Calculated properties

formula, case, method, remark, isotropic ²⁷Al hyperfine coupling a [MHz], axial ²⁷Al hyperfine coupling b (A∥ = a + 2b) [MHz]
wurtzite aluminium nitride, "Mg_Al-Mg_Al, charge -1, spin 1/2, about Cs symmetry, nucleus: Al with 4 N at 1.85 to 1.90 Å, 2.95 Å from the atom with the most spin", r2SCAN on HSE06 geometries, the isotropic part lacks core polarization, 2.12, 0.35
sapphire (aluminum(III) oxide), "Zn_Al-C_O, charge 0, spin 1/2, about C1 symmetry, nucleus: Al with 5 O at 1.85 to 1.99 Å and 1 C at 2.04 Å, 2.04 Å from the atom with the most spin", DD-PBE0 on HSE06 geometries, this charge is never the stable one; the isotropic part lacks core polarization, 48.5, 7.22